Simulation summary

With r2SCAN, we obtain for tetragonal TiSrO3 (shear strain of +3.6% between the [110] and [001] directions) an E(ε) − E(0) of 5.425 meV atom⁻¹ and a tangential stress of 4.185 GPa.
Calculations on SnV2 [No. 139] with HSE06 (remark: without LO-TO splitting) yield a highest optical phonon frequency at Γ of 275 cm^-1.
With HISS, we obtain for CrRb2H5 [No. 123] (remark: not the ground state) an elastic Debye temperature θD of 294.0 K.
Calculations on AlFe2Si [No. 123] (biaxial ε∥ = -2.4%, (100) plane) with GW (G0W0 from PBEsol) yield a calculated VBM–CBM gap of 0.00 eV.
With r2SCAN, we obtain for Al3PtRu2 [No. 10] a V/N of 13.5 Å³ per atom.
Calculations on Ta2O5 [No. 59] with PBEsol (remark: doubtful: two programs disagree under PBEsol) yield an εs of 59.8. When Ta2O5 (phase not stated) is measured, the static permittivity is 26 (approximate).
Calculations on Heusler AlCo2Ti (+2% strain applied along the [110] axis) with PBEsol yield a calculated VBM–CBM gap of 0.00 eV.
Calculations on ZrSn3SSe7 [P3m1] with vdW-DF2 (remark: doubtful) yield a conduction-band effective mass of 0.61 m0.
Calculations on Ca4NAsTe [No. 63] with PBEsol (remark: doubtful) yield an εs of 27.7.
With BEEF-vdW, we obtain for NiAs-type PtBi [P63/mmc] a mean density of states in a window of roughly ±0.4 eV centred on EF of 0.505 states/eV per atom.
With r2SCAN, we obtain for Cu2CoSiSe4 [No. 121] (remark: not the ground state) a V/N of 20.8 Å³ per atom.
Calculations on Ga2BaSe4 [No. 87] with HSE06 (remark: doubtful: it includes the strain energy of another functional's geometry) yield a ΔHf of -1.19 eV atom⁻¹.